DFT results

We ran HSE06 on the (100) face of Cs2CuAuCl2Br4 in I4/mmm, no. 139 (d_slab = 3.7 Å) and found that its ionization potential is 6.26 eV.

When a two-dimensional crystal of Bi3Sb3S2Te7 in P1, no. 1 (2 layers thick) is calculated with optB86b-vdW (remark: doubtful), the ionization potential is 4.97 eV.

We ran rVV10 on a two-dimensional crystal of In2PbF4 in I4/mmm, no. 139 (thickness 1 layer) and found that its ionization potential is 5.45 eV.

We ran MGGAC on the (010) face of calcium wolframate in P2/c, no. 13 (d_slab = 17.3 Å) and found that its ionization potential is 7.51 eV.

When a sheet of W2SeTe3 in P21/m (2 layers) is calculated with HSE12s, the ionization potential is 4.83 eV.

We ran PBEsol on the (11-20) face of InSnI3 in R-3, no. 148 (d_slab = 8.0 Å) and found that its ionization potential is 5.22 eV.

We ran r2SCAN on a two-dimensional crystal of ordered MoS0.5SeTe0.5 (remark: doubtful) and found that its ionization potential is 5.09 eV.

We ran PBEsol+D3 on a two-dimensional crystal of ordered Ga0.5Al0.5Se0.5S0.5 in P3m1, no. 156 (2 layers thick) (remark: doubtful) and found that its ionization potential is 5.10 eV.

When the (10-11) face of MgBe2P2 in P-3m1, no. 164 (d_slab = 14.0 Å) is calculated with PBEsol+D3(BJ), the ionization potential is 4.20 eV.

We ran HISS on a two-dimensional crystal of CdClI and found that its ionization potential is 7.45 eV.

When neutral antisite Se on the Te sublattice (Se(Te)) in a sheet of ordered MoSe1.5Te0.5 (36 atoms per supercell) is calculated with r2SCAN (remark: doubtful), the ionization potential is 5.64 eV.

When the (110) face of La2NSeF in C2/m, no. 12 (d_slab = 11.4 Å) is calculated with vdW-DF3-opt1, the ionization potential is 4.71 eV.

When a two-dimensional crystal of La2SnI2 in P-3m1, no. 164 (thickness 1 layer) is calculated with LAK, the ionization potential is 4.56 eV.

We ran HISS on the (001) face of MgMnF4 in C2/c, no. 15 (d_slab = 3.6 Å) and found that its ionization potential is 8.74 eV.

When the (010) face of Rb2PdO2 in Immm, no. 71 (d_slab = 12.3 Å) is calculated with PBEsol, the ionization potential is 2.39 eV.

When a neutral P vacancy in a sheet of CaPS3 (40-atom cell) is calculated with r2SCAN (remark: doubtful), the ionization potential is 4.69 eV.